Simulation summary

[r2SCAN+rVV10 with HSE06 band edges] hexagonal Zr2N2S(0001)/cubic Cu2O(111) heterointerface: valence-band offset (Zr2N2S minus Cu2O) = -0.33 eV, conduction-band offset (Zr2N2S minus Cu2O) = -0.85 eV
[r2SCAN+rVV10 with HSE06 band edges] cubic FeSi(100)/hexagonal YInO3(10-10) heterointerface: valence-band offset (FeSi minus YInO3) = 2.81 eV, conduction-band offset (FeSi minus YInO3) = 0.69 eV
[r2SCAN+rVV10 with HSE06 band edges] rhombohedral CaSnF6(01-12)/orthorhombic Zn2SnO4(101) [spinel (111)] heterointerface: valence-band offset (CaSnF6 minus Zn2SnO4) = -3.59 eV, conduction-band offset (CaSnF6 minus Zn2SnO4) = 1.56 eV
[r2SCAN+rVV10 with HSE06 band edges] Ibam SiS2(110) on P63mc CdSe(10-10): valence-band offset (SiS2 minus CdSe) = -0.85 eV, conduction-band offset (SiS2 minus CdSe) = 1.57 eV
[r2SCAN+rVV10 with HSE06 band edges] tetragonal InGaSb2(100) [zincblende (110)]/tetragonal SnO(001) heterointerface: valence-band offset (InGaSb2 minus SnO) = 0.02 eV, conduction-band offset (InGaSb2 minus SnO) = -0.11 eV
[r2SCAN+rVV10 with HSE06 band edges] tetragonal AlInAs2(001) [zincblende (100)]/orthorhombic Li3PO4(101) heterointerface: valence-band offset (AlInAs2 minus Li3PO4) = 3.94 eV, conduction-band offset (AlInAs2 minus Li3PO4) = -2.63 eV
[r2SCAN+rVV10 with HSE06 band edges] orthorhombic DyCl3(010)/cubic PbS(111) heterointerface (remark: 4f levels left out): valence-band offset (DyCl3 minus PbS) = -4.26 eV
[r2SCAN+rVV10 with HSE06 band edges] cubic Si(100)/tetragonal SrMoO4(001) heterointerface: valence-band offset (Si minus SrMoO4) = 4.65 eV, conduction-band offset (Si minus SrMoO4) = 0.59 eV
[r2SCAN+rVV10] tetragonal AgAlS2(110)/tetragonal ZnSiAs2(110) heterointerface, lattice match 2 (remark: this method missed its lab check): valence-band offset (AgAlS2 minus ZnSiAs2) = -1.05 eV, conduction-band offset (AgAlS2 minus ZnSiAs2) = 0.14 eV
[r2SCAN+rVV10 with HSE06 band edges] rhombohedral Y6WO12(11-20)/orthorhombic PdSe2(001) heterointerface: valence-band offset (Y6WO12 minus PdSe2) = -0.54 eV
[r2SCAN+rVV10 with HSE06 band edges] cubic TmN(100)/rhombohedral Al2O3(0001) heterointerface (remark: 4f levels left out): valence-band offset (TmN minus Al2O3) = 3.80 eV, conduction-band offset (TmN minus Al2O3) = -3.46 eV
[r2SCAN+rVV10 with HSE06 band edges] cubic GaSb(110)/tetragonal SnO2(110) heterointerface: valence-band offset (GaSb minus SnO2) = 3.07 eV, conduction-band offset (GaSb minus SnO2) = 0.83 eV
[r2SCAN+rVV10 with HSE06 band edges] hexagonal GaN(10-10)/4H SiC(10-10) heterointerface: valence-band offset (GaN minus SiC) = -0.65 eV, conduction-band offset (GaN minus SiC) = -0.59 eV
[r2SCAN+rVV10 with dielectric-dependent hybrid r2SCAN band edges] tetragonal AgAlSe2(103)/tetragonal CuInSe2(103) heterointerface, lattice match 2 (remark: not checked against measurements): valence-band offset (AgAlSe2 minus CuInSe2) = -0.90 eV, conduction-band offset (AgAlSe2 minus CuInSe2) = 1.10 eV
[r2SCAN+rVV10 with HSE06 band edges] cubic SrTiO3(100)/tetragonal BaSrTi2O6(110) [perovskite (100)] heterointerface: valence-band offset (SrTiO3 minus BaSrTi2O6) = -0.02 eV, conduction-band offset (SrTiO3 minus BaSrTi2O6) = 0.01 eV
[r2SCAN+rVV10 with HSE06 band edges] hexagonal Na3As(10-11)/hexagonal SrP(10-10) heterointerface: valence-band offset (Na3As minus SrP) = -0.40 eV, conduction-band offset (Na3As minus SrP) = -0.82 eV